Within r2SCAN molecular dynamics, the recoil ejection of HfCl from the surface of reconstructed, initially unterminated m-HfO<sub>2</sub>(001) with 2 Cl substituting for each O (5.7 per nm²) (HfCl launched outward along the surface normal with 10.42 eV, all its atoms at one velocity, 2 Hf-O and 3 Hf-Cl surface bonds, Hf 2.26 Å below the highest atom, 1.06 nm² cell at 0 K, single run, the outgoing fragment being the kicked atoms with any ligands still hanging on, minus any that broke away) (remark: may be off, as the trajectory didn't conserve energy well) is found to have a restoring (binding) force on the ejecting fragment at 17.04 fs of 5.33 eV/Å, a restoring (binding) force on the ejecting fragment at 38.04 fs of 7.09 eV/Å, a restoring (binding) force on the ejecting fragment at 63.63 fs of 2.47 eV/Å, a restoring (binding) force on the ejecting fragment at 103.21 fs of 2.52 eV/Å, a restoring (binding) force on the ejecting fragment at 161.8 fs of 1.30 eV/Å and a restoring (binding) force on the ejecting fragment at 239.96 fs of 2.47 eV/Å.
The recoil ejection of InBr from the surface of amorphous InGaZnO<sub>4</sub> slab, bare before O was replaced by 2 Br at 3.4 per nm² (InBr launched outward along the surface normal with 8.879 eV, all its atoms at one velocity, 3 In-O and 2 In-Br surface bonds, In 1.86 Å below the highest atom, 1.16 nm² cell at 0 K, single run, the outgoing fragment being the kicked atoms with any ligands still hanging on, minus any that broke away) was studied in r2SCAN molecular dynamics (remark: a learned potential made the glass), where its restoring (binding) force on the ejecting fragment at 197.04 fs equals 0.42 eV/Å, its restoring (binding) force on the ejecting fragment at 248.04 fs equals 0.53 eV/Å, its restoring (binding) force on the ejecting fragment at 305.03 fs equals 0.63 eV/Å, its restoring (binding) force on the ejecting fragment at 377.03 fs equals -0.61 eV/Å and its restoring (binding) force on the ejecting fragment at 440.03 fs equals 0.55 eV/Å.